First-principles data

stannite-type Cu<sub>2</sub>CdSnTe<sub>4</sub> by DFT-HSE06 -> calculated band gap 0.71 eV
TbNb<sub>2</sub>N<sub>4</sub> in Cmcm, #63 by DFT-HSE06 (remark: 4f levels left out) -> calculated band gap 0.00 eV
Co<sub>9</sub>Si<sub>4</sub>B<sub>2</sub> in I-42m, #121 by DFT-r2SCAN -> calculated band gap 0.00 eV
GdGa<sub>6</sub> in P4/nbm, #125 by DFT-r2SCAN -> calculated band gap 0.00 eV
Ba<sub>5</sub>Al<sub>2</sub>Sb<sub>6</sub> in Pbam, #55 by r2SCAN+rVV10 -> calculated band gap 0.26 eV
BiSbTe3 in R3m by DFT-HSE06 -> calculated band gap 0.65 eV
M-type HoTaO<sub>4</sub> by DFT-HSE06 (remark: 4f levels left out) -> calculated band gap 5.75 eV
Cs<sub>2</sub>GeO<sub>2</sub> in P-1, #2 by DFT-HSE06 -> calculated band gap 2.59 eV
Mg<sub>4</sub>Sb<sub>2</sub>Te in I-42d, #122 by DFT-HSE06 -> calculated band gap 0.48 eV
OsSbTe in P21/c by DFT-r2SCAN -> calculated band gap 0.97 eV
Ca<sub>5</sub>Sn<sub>3</sub>O in I4/mcm, #140 by DFT-HSE06 -> calculated band gap 0.00 eV
CdInPS in R3m by DD-RSH-CAM with spin-orbit coupling -> calculated band gap 1.74 eV